{"compound": "MgRh6P4", "space_group": "P-6m2", "system": "As substituting for P (9-fold site), 1 in 12", "method": "PBE", "remark": "doubtful: it includes the strain energy of another functional's geometry", "substitution energy [eV]": 0.97}